DFT results

compound & space group & system & observed & method & remark & result \\
\hline
C$_{8}$H$_{8}$Br$_{4}$ & #14 & - & - & r²SCAN+rVV10+SOC & - & m$_{h}$* (harmonic average over directions) 1.466 m₀ \\
Ni3AuSn2 & P6/mmm & - & - & DFT-LDA & doubtful & N(E) within ~0.2 eV of E$_{F}$ 0.616 states/eV per atom \\
Co$_{5}$Ir & #123 & - & - & DFT-LDA & doubtful: it includes the strain energy of another functional's geometry & E$_{f}$ 0.12 eV/atom \\
Nb$_{3}$TeBr$_{7}$ & #156 & - & - & r²SCAN+D3(BJ) & doubtful & average electron effective mass 1.84 m₀ \\
LuNi3Si2 & P6/mmm & +0.5% biaxial strain in the (0001) plane & - & r2SCAN meta-GGA & - & average volume per atom 13.4 Å³ per atom \\
Sr$_{2}$SnSb$_{2}$ & #71 & on the lattice of Sr2SnBi2 & - & DFT (PBEsol) & - & N(E) within ~0.2 eV of E$_{F}$ 0.414 states/eV per atom \\
IrBiS & #198 & -2.4% uniaxial strain along [001] & - & r²SCAN+D3(BJ)+SOC & - & average volume per atom 19.2 Å³ per atom \\
SrCu2O2 & I41/amd & +1.5% biaxial strain in the (110) plane, other dimensions held & unstrained SrCu2O2 (tetragonal, I41/amd): band gap 3.3 eV (direct) & GW (G0W0 from r²SCAN) & - & calculated bandgap 2.56 eV \\
La3Au3Sb2AsH3 & R3 & - & - & WC & doubtful: it includes the strain energy of another functional's geometry & E$_{f}$ -0.78 eV/atom \\
VCrNi$_{12}$In$_{2}$ & #139 & - & - & r2SCAN meta-GGA & - & calculated bandgap 0.00 eV \\
CaYAg$_{2}$Sn$_{2}$ & #164 & - & - & rev-vdW-DF2 & - & E$_{f}$ -0.49 eV/atom \\
C$_{4}$H$_{10}$F$_{4}$PbS$_{2}$ & #14 & - & - & rVV10 & without LO-TO splitting & highest phonon wavenumber at q = 0 (without LO–TO splitting) 3078 1/cm \\
Ta$_{3}$Ru & #123 & -0.75% biaxial strain in the (001) plane & - & r2SCAN meta-GGA & - & strain perpendicular to the (001) plane 0.747 % \\
C14H4Te12 & P-1 & on the lattice of C14H4Se12 & - & HSE06+D3(BJ) & - & calculated bandgap 0.00 eV \\
Fe$_{4}$CoIn$_{2}$ & #166 & - & - & DFT (PBEsol) & - & N(E) within ~0.2 eV of E$_{F}$ 0.656 states/eV per atom; spin polarisation near the Fermi level -18.96 %; highest spin magnetic moment among all atomic sites 2.429 Bohr magnetons \\
KIrS2 & R-3m & - & - & DFT-LDA & - & average volume per atom 19.0 Å³ per atom \\
ordered Ga0.25In0.25Al0.5N & C2/m & under uniaxial strain of +1.5% in the [001] direction & - & CAM-B3LYP & - & calculated bandgap 6.35 eV \\
Ga2B2N3Sb & P3m1 & - & - & rMGGAC & - & N(E) within ~0.2 eV of E$_{F}$ 0.156 states/eV per atom \\
Hf$_{4}$TaN$_{4}$ & #87 & - & - & PET-MAD-S 1.6 (machine-learned potential) & - & shear modulus (VRH average) 134.3 GPa; Young's modulus (Voigt–Reuss–Hill average) 336.6 GPa; elastic stiffness constant C$_{11}$ 425.9 GPa; elastic stiffness constant C$_{12}$ 149.4 GPa; elastic stiffness constant C$_{13}$ 95.77 GPa; elastic stiffness constant C$_{33}$ 513.7 GPa \\
sphalerite-type CdSe & - & - & CdSe (P63mc): longitudinal speed of sound 3.86 km/s (300 K), Debye temperature 180 K; CdSe (hexagonal, class 6mm, P63mc): transverse speed of sound 1540 m/s (piezoelectrically stiffened shear mode v4D) & PET-MAD-S 1.6 (machine-learned potential) & - & polycrystalline P-wave velocity 3.521 km/s; isotropic aggregate V$_{S}$ 1.662 km/s; Θ$_{D}$ (elastic) 181.5 K \\
Y$_{4}$PdAu$_{2}$Zn & #166 & - & - & HISS+SOC & - & calculated bandgap 0.00 eV \\
Zr$_{2}$WTi$_{2}$C$_{5}$ & #166 & - & - & HSE06 hybrid DFT & - & calculated bandgap 0.00 eV \\
PdO$_{2}$F$_{5}$ & #1 & - & - & rev-vdW-DF2 & - & R at 589 nm 30.28 %; index of refraction n for 589 nm light 1.560; extinction coefficient at 589 nm 1.548; index of refraction n for 193 nm light 0.193; extinction coefficient at 193 nm 0.746 \\
HfTiSnS6 & #148 & under uniaxial strain of +1.5% in the [11-20] direction & - & rev-vdW-DF2 & - & average volume per atom 21.8 Å³ per atom \\